Computed values

We ran r2SCAN on CaIn₂F₈ (space group C2/m) and found that its In–F nearest-neighbor distance is 2.01 Å and its Ca–F nearest-neighbor distance is 2.19 Å.

We ran r2SCAN on Zr₅AgPb₃ (space group P6₃/mcm) and found that its Zr–Ag nearest-neighbor distance is 2.89 Å, its dNN(Zr–Zr) is 2.99 Å and its Zr–Pb nearest-neighbor distance is 3.00 Å.

We ran r²SCAN+rVV10 on RbAgTiTe₃ (space group P2₁/m) and found that its Ti–Te nearest-neighbor distance is 2.71 Å, its Ag–Te nearest-neighbor distance is 2.75 Å and its Rb–Te nearest-neighbor distance is 3.60 Å.

When CaCdCl4 (space group P2/m) is calculated with r²SCAN+rVV10, the Cd–Cl nearest-neighbor distance is 2.65 Å and the Ca–Cl nearest-neighbor distance is 2.72 Å.

When K6PuBr8 (space group R-3) is calculated with r²SCAN+rVV10, the Pu–Br nearest-neighbor distance is 3.00 Å and the K–Br nearest-neighbor distance is 3.26 Å.

We ran r2SCAN on ScB₉N (space group R3̄m) and found that its B–N nearest-neighbor distance is 1.51 Å, its dNN(B–B) is 1.70 Å and its Sc–N nearest-neighbor distance is 2.18 Å.

We ran r2SCAN on La6Rh4Ag (space group Cmcm) and found that its La–Rh nearest-neighbor distance is 2.68 Å and its La–Ag nearest-neighbor distance is 3.24 Å.

When RbTl(SeH)₂ (space group I4/m) is calculated with r²SCAN+rVV10, the H–Se nearest-neighbor distance is 1.49 Å, the Tl–Se nearest-neighbor distance is 3.29 Å and the Rb–Se nearest-neighbor distance is 3.49 Å.

When FrTlCl2 (space group R-3m) is calculated with r²SCAN+rVV10, the Tl–Cl nearest-neighbor distance is 3.22 Å and the Fr–Cl nearest-neighbor distance is 3.49 Å.

We ran r²SCAN+U on Co₆OF₁₁ (space group C2) and found that its Co–O nearest-neighbor distance is 1.74 Å and its Co–F nearest-neighbor distance is 1.99 Å.

When C₁₂H₂₂F₃OP (space group Cc) is calculated with r²SCAN+rVV10, the C–H nearest-neighbor distance is 1.08 Å, the C–O nearest-neighbor distance is 1.25 Å, the C–F nearest-neighbor distance is 1.35 Å, the dNN(C–C) is 1.39 Å and the C–P nearest-neighbor distance is 1.74 Å.

When C28H20CuN6O8S2 (space group P-1) is calculated with r²SCAN+rVV10, the N–H nearest-neighbor distance is 1.01 Å, the C–H nearest-neighbor distance is 1.08 Å, the O–N nearest-neighbor distance is 1.23 Å, the C–O nearest-neighbor distance is 1.25 Å, the C–N nearest-neighbor distance is 1.32 Å and the dNN(C–C) is 1.39 Å.

We ran r²SCAN+rVV10 on Cs₃AgSe₂ (space group R3̄c) and found that its Ag–Se nearest-neighbor distance is 2.45 Å and its Cs–Se nearest-neighbor distance is 3.61 Å.

We ran r2SCAN on ScMgPtZn (space group F-43m) and found that its Mg–Pt nearest-neighbor distance is 2.80 Å, its Sc–Pt nearest-neighbor distance is 2.80 Å and its Sc–Zn nearest-neighbor distance is 2.80 Å.

We ran r2SCAN on Hf3Co2Cu (space group P4/mmm) and found that its Hf–Co nearest-neighbor distance is 2.74 Å and its Hf–Cu nearest-neighbor distance is 2.79 Å.

When K₂C₂O₄·H₂O (space group C2/c) is calculated with r2SCAN, the H–O nearest-neighbor distance is 0.98 Å, the C–O nearest-neighbor distance is 1.25 Å and the K–O nearest-neighbor distance is 2.73 Å.

When CsRb₂MoF₆ (space group P2₁/c) is calculated with r²SCAN+U, the Mo–F nearest-neighbor distance is 2.07 Å, the Rb–F nearest-neighbor distance is 2.76 Å and the Cs–F nearest-neighbor distance is 2.84 Å.

We ran r2SCAN on Li₂RuH₆ (space group Immm) and found that its Ru–H nearest-neighbor distance is 1.68 Å and its Li–H nearest-neighbor distance is 1.97 Å.

When Ba₂PdIn₃ (space group Cm) is calculated with r2SCAN, the Pd–In nearest-neighbor distance is 2.79 Å, the Ba–In nearest-neighbor distance is 3.49 Å and the Ba–Pd nearest-neighbor distance is 3.54 Å.

We ran r²SCAN+U on bismuth iron chromium oxide (space group R3) and found that its Cr–O nearest-neighbor distance is 1.97 Å, its Fe–O nearest-neighbor distance is 1.97 Å and its Bi–O nearest-neighbor distance is 2.29 Å.

When KSr₄Sb₃O₁₂ (space group Im3̄m) is calculated with r2SCAN, the Sb–O nearest-neighbor distance is 1.85 Å, the K–O nearest-neighbor distance is 2.29 Å and the Sr–O nearest-neighbor distance is 2.93 Å.

We ran r2SCAN on LaNi₄Ga (space group P6̄m2) and found that its dNN(Ni–Ni) is 2.41 Å, its Ni–Ga nearest-neighbor distance is 2.45 Å and its La–Ga nearest-neighbor distance is 2.97 Å.

When C7H3AsF8N4S3 (space group P-1) is calculated with r²SCAN+rVV10, the C–H nearest-neighbor distance is 1.08 Å, the C–N nearest-neighbor distance is 1.32 Å, the C–F nearest-neighbor distance is 1.34 Å, the dNN(C–C) is 1.38 Å, the N–S nearest-neighbor distance is 1.53 Å and the As–F nearest-neighbor distance is 1.73 Å.

We ran r²SCAN+U on trinickel tellurate (space group R3̄) and found that its Te–O nearest-neighbor distance is 1.93 Å and its Ni–O nearest-neighbor distance is 2.02 Å.

We ran r2SCAN on Sc₂ZrPd₅ (space group Pbam) and found that its Sc–Pd nearest-neighbor distance is 2.66 Å, its Zr–Pd nearest-neighbor distance is 2.73 Å and its dNN(Pd–Pd) is 2.78 Å.

When BiCuOTe (space group P4/nmm) is calculated with r2SCAN, the Bi–O nearest-neighbor distance is 2.35 Å and the Cu–Te nearest-neighbor distance is 2.65 Å.

We ran r²SCAN+rVV10 on C₁₁H₇Cl₃N₂O (space group P1̄) and found that its H–N nearest-neighbor distance is 1.01 Å, its C–H nearest-neighbor distance is 1.08 Å, its C–N nearest-neighbor distance is 1.16 Å, its C–O nearest-neighbor distance is 1.22 Å, its dNN(C–C) is 1.38 Å and its C–Cl nearest-neighbor distance is 1.72 Å.

We ran r2SCAN on La₅Ge₂Bi (space group I4/mcm) and found that its La–Ge nearest-neighbor distance is 3.07 Å and its La–Bi nearest-neighbor distance is 3.56 Å.

When Ag2Cd3P10 (space group R3m) is calculated with r2SCAN, the dNN(P–P) is 2.19 Å, the Ag–P nearest-neighbor distance is 2.47 Å and the Cd–P nearest-neighbor distance is 2.63 Å.

We ran r²SCAN+rVV10 on C₁₃H₈F₂O (space group C2/c) and found that its C–H nearest-neighbor distance is 1.08 Å, its C–O nearest-neighbor distance is 1.23 Å, its C–F nearest-neighbor distance is 1.35 Å and its dNN(C–C) is 1.38 Å.

When Mg₆Rh₂Pd (space group P3̄m1) is calculated with r2SCAN, the Mg–Pd nearest-neighbor distance is 2.55 Å and the Mg–Rh nearest-neighbor distance is 2.66 Å.

When C4H4BrN2NaO3 (space group C2/c) is calculated with r²SCAN+rVV10, the N–H nearest-neighbor distance is 1.03 Å, the C–H nearest-neighbor distance is 1.09 Å, the C–O nearest-neighbor distance is 1.21 Å, the H–Br nearest-neighbor distance is 2.32 Å and the Na–O nearest-neighbor distance is 2.32 Å.